Calculated properties

crystal	space group	measured	theory	remark	result
orthorhombic Cu1 K2 Nb1 Se4	#70	-	r2SCAN+rVV10	-	hole effective mass along the a axis 0.90 mₑ; mh* along b 2.5 mₑ; hole effective mass along the c axis 17 mₑ
monoclinic Fe1 O9 Sr3 Ta2	#12	-	HSE06	-	theoretical bandgap energy 1.94 eV
C16H18NPS2	P-1	-	r2SCAN+rVV10	-	n-type DOS effective mass 8.1 mₑ; electron effective density of states (Nc) at 300 K 5.8e+20 cm⁻³; E_CB2 − E_CB1 0.00 eV; effective mass of holes 9.9 mₑ; hole density-of-states effective mass 7.6 mₑ; VB effective density of states at 300 K 5.2e+20 cm⁻³
rhombohedral Ca2 Mg4 Zn1	#166	-	r2SCAN	-	occupation n_3d per Zn atom 10; occupied Zn 3d band center relative to the Fermi level -7.23 eV
monoclinic Bi1 P1	#12	-	HSE06	-	theoretical bandgap energy 0.00 eV
tetragonal Li2 Rb2 Se1 Te1	#99	-	r2SCAN+rVV10	-	me* 0.29 mₑ
monoclinic MgCO3·3H2O	#14	density = 1.852 g/cm³ (nesquehonite)	r2SCAN+rVV10	-	modulus of rigidity 16.0 GPa; Young's modulus 42.7 GPa; Poisson ratio 0.33; ρ_calc 1.92 g/cm^3; bulk modulus 39.1 GPa; universal anisotropy factor AU 0.97
orthorhombic Co1 Ir1 V1 W1	#47	-	r2SCAN	-	magnitude of ms(Co) with SOC 1.03 Bohr magnetons
triclinic C26H20N6O12	#2	-	r2SCAN+rVV10	-	me* 15.00 mₑ
monoclinic Cl6 Li1 Mn1 Sr1	#5	-	r2SCAN+U+rVV10 shifted to the HSE06 gap	-	theoretical E_onset − Eg 0.12 eV; direct absorption onset at α = 10 μm⁻¹ 2.61 eV; direct optical absorption coefficient α at λ = 589 nm 3.0 per μm; theoretical maximum power conversion efficiency of a 0.5 μm thick solar cell from direct absorption 19.1 %
orthorhombic Ag2 Nd1 S3 Tl1	#62	-	HSE06	4f levels left out	theoretical minimum direct energy gap 2.35 eV; theoretical band-gap energy (incl. SOC) 2.28 eV; theoretical Eg^dir (with SOC) 2.28 eV
orthorhombic Ce2 K1 S6	#71	-	r2SCAN+rVV10	-	average QTAIM charge of K 0.84 e; average QTAIM charge of Ce 1.92 e; average QTAIM charge of S -0.78 e
CrB-type ThRu	-	-	r2SCAN	-	K0 120 GPa
orthorhombic As1 Ba2 Pt8	#38	-	r2SCAN	-	Drude plasma frequency 3.16 eV; √⟨v_F²⟩ 4.08 ×10⁵ m/s; ρ0 × λ 21.2 ×10⁻¹⁶ Ω m²; smallest principal plasma frequency 2.40 eV; maximum plasma frequency 4.02 eV; ρ0λ along the best axis 13.7 ×10⁻¹⁶ Ω m²
monoclinic Na3 Rh2 Se6 V1	#12	-	r2SCAN	-	mh* (12° from a) 1.0 mₑ; mh* along b 1.6 mₑ; hole effective mass at 12° from the normal to the ab plane 6.2 mₑ
monoclinic Cr1 Li2 O7 P2	#4	-	r2SCAN+U	-	energy above the ground-state hull 45 meV per atom; ρ_calc 2.70 g/cm^3
tetragonal Ba2 La1 Mg1	#99	-	r2SCAN	-	ΔHf 0.01 eV atom⁻¹
tetragonal Sb4 Te1 Y5	#87	-	r2SCAN+rVV10	-	DOS at EF 0.21 per eV per atom
hexagonal Si1 Y1 Zn1	#194	-	r2SCAN	-	real relative permittivity (n² − k²) at 633 nm 5.9; absorptive part ε2 of the complex permittivity for 633 nm light 20
orthorhombic Ra1 Sn2 Sr3	#26	-	r2SCAN	-	energy above the ground-state hull 12 meV per atom; cohesive energy per atom 2.96 eV atom⁻¹; ρ_calc 4.90 g/cm^3; ΔEf with SOC -0.731 eV atom⁻¹
hexagonal B3 F12 Np1	#176	-	r2SCAN+U	-	ΔHf -3.36 eV atom⁻¹
trigonal Cl6 Na1 Sn1 Y1	#163	-	r2SCAN+rVV10	-	ab-plane effective electron mass 1.6 mₑ; electron effective mass along c 0.93 mₑ
monoclinic B1 S3 Sn1	#14	-	r2SCAN with spin–orbit coupling	-	r²SCAN energy gap with spin-orbit interaction 1.96 eV
V3SiC2	P63/mmc	-	r2SCAN	-	σ_abs/V for a small spherical nanoparticle in water at λ = 400–700 nm 13 μm²/μm³; σ_abs/V for a small spherical nanoparticle in water at λ = 700–1350 nm 6.8 μm²/μm³